- CaB2GeO6 in R-3: optB88-vdW (remark: without LO-TO splitting) highest-frequency Γ mode without LO–TO splitting 1198 1/cm
- AlGaBaTe4 in P4/nbm: r2SCAN meta-GGA (remark: without LO-TO splitting) highest-frequency Γ mode without LO–TO splitting 329 1/cm
- AlTaSeCl4 in C2, using the TaGaSeCl4 cell parameters: DFT (PBEsol) (remark: without LO-TO splitting) highest-frequency Γ mode without LO–TO splitting 356 1/cm
- PdCaBa in P21/m: HISS (remark: without LO-TO splitting) highest-frequency Γ mode without LO–TO splitting 171 1/cm
- GaBiO3 in Cm, P = 9 GPa: r2SCAN meta-GGA (remark: without LO-TO splitting) highest-frequency Γ mode without LO–TO splitting 690 1/cm
- SrPdO3 in P63mc: DFT (PBEsol) (remark: without LO-TO splitting) highest-frequency Γ mode without LO–TO splitting 627 1/cm
- AlCd2LiSe4 in I-4, P = 2 GPa: r2SCAN meta-GGA (remark: without LO-TO splitting) highest-frequency Γ mode without LO–TO splitting 395 1/cm
- AuNi2MgN in P4/mmm: HSE06 hybrid DFT (remark: without LO-TO splitting) highest-frequency Γ mode without LO–TO splitting 692 1/cm
- MnCrTa2 in P4/mmm: HISS (remark: without LO-TO splitting) highest-frequency Γ mode without LO–TO splitting 355 1/cm
- Cu2CaGeSe4 in I-42m: PET-MAD-S 1.6 (machine-learned potential) (remark: without LO-TO splitting) highest-frequency Γ mode without LO–TO splitting 265 1/cm
- Lu2Ti2O7 (lutetium titanate) in C2/m, uniaxial [001] strain of -1.5%: HSE06 hybrid DFT (remark: without LO-TO splitting) highest-frequency Γ mode without LO–TO splitting 876 1/cm
- Fe8Co2SnGe in I4/mmm: DFT (PBEsol) (remark: without LO-TO splitting) highest-frequency Γ mode without LO–TO splitting 310 1/cm
- In4AgNi in P4/mmm, P = 1.5 GPa: HISS (remark: without LO-TO splitting) highest-frequency Γ mode without LO–TO splitting 197 1/cm
- Ru3AlNi2 in P3m1: PET-OMat-S (machine-learned potential) (remark: without LO-TO splitting) highest-frequency Γ mode without LO–TO splitting 369 1/cm
- InGa5AlAs7 in R3m: DFT (PBEsol) (remark: without LO-TO splitting) highest-frequency Γ mode without LO–TO splitting 364 1/cm
- PtCu in P4/nmm: PET-OMat-S (machine-learned potential) (remark: without LO-TO splitting) highest-frequency Γ mode without LO–TO splitting 233 1/cm